Calculated properties

DFT (r2SCAN) gives Pd$_{2}$AlPb (P2$_{1}$/c, no. 14) a mean density of states in a window of roughly ±0.4 eV centred on E$_{F}$ of 0.324 states/eV per atom.